Calculated properties

compound  space group  functional  volume per atom [Å^3/atom]
half-Heusler YNiBi  F-43m  revPBE  23.2